At the r²SCAN level, PdPtGa2 in P21 shows a reflectance (450 nm) of 52 %, a reflectance (550 nm) of 56 %, a reflectance (633 nm) of 51 % and a reflectance (650 nm) of 50 %.
At the r²SCAN level, orthorhombic TmAl in #57 shows a reflectance (450 nm) of 52 %, a reflectance (550 nm) of 55 %, a reflectance (633 nm) of 58 % and a reflectance (650 nm) of 59 %.